Calculated properties

With HSE06 hybrid DFT, we obtain for K₂MgGeS₄ in C2 a cell volume per atom of 27 Å³ per atom.
With r2SCAN+D3(BJ), we obtain for a sheet of InBiS in C2/m (5 layers) a direction-averaged hole mass m_h (harmonic mean) of 0.190 m₀.
Calculations on Sr₄Al₂Ge₂AsP in Pm with HSE06 hybrid DFT (remark: doubtful: it includes the strain energy of another functional's geometry) yield a mixing enthalpy with respect to P21/m Sr₂AlGeP and P21/m Sr₂AlGeAs of 0.552 meV per atom.
Calculations on ScIn₂AlO₆ in R3 with HSEsol yield a computed largest energy gap near the Fermi level of 4.377 eV and a computed highest occupied to lowest unoccupied eigenvalue gap of 4.377 eV.